Computed values

Q: What does r²SCAN give for a Si dangling bond (backed by three Si, a centre of the Pb family) with added F near the interface of SiO₂ layer on Si(001) (model no. 2) (1.3 Å on the silicon side of interface no. 2) (remark: one site in one model; the site was built around H, so may be tight; a lower structure may be missing; not checked against measurements)?
A: The binding energy ΔEb at EF − EV(Si) = 0 (reference: F interstitial 7.2 Å into the Si, positive for a bound state) is 2.49 eV, the BE vs. interstitial F at depth 7.2 Å in Si (EF at Si midgap, positive = bound) is 2.87 eV and the binding energy relative to interstitial F at a depth of 7.2 Å in the Si (positive if bound) with the Fermi level at the Si conduction band minimum is 2.49 eV.